Calculated properties

dissociation of adsorbed CH3CH(CH3)OH into CH3C(CH3)OH* and H* on Ru(0001) bearing 1.3 1,5-cyclooctadiene per nm², 1.59 nm² cell, cod: 1,5-cyclooctadiene
functional: rev-vdW-DF2
r(C···H) of the scissile bond in the transition structure: 1.47 angstrom
rigid-slab imaginary frequency at the first-order saddle point, given as a positive number: 825 cm^-1
net adsorbate charge at the transition state from Bader analysis: -0.15 e
zero-point energy contribution to the forward activation barrier: -0.17 eV

zincblende InP, complex formed by a vacancy on the In sublattice and Si on the In site (VIn–SiIn), charge -1, spin 1/2, about C1 symmetry, nucleus: In with 4 P at 2.54 to 2.61 Å, 2.55 Å from the atom with the most spin
functional: DD-PBE0 on HSE06 geometries
remark: the isotropic part lacks core polarization
isotropic hyperfine coupling constant a_iso for ¹¹⁵In: -94.5 MHz
anisotropic ¹¹⁵In hyperfine interaction constant b (A∥ = a + 2b): 3.18 MHz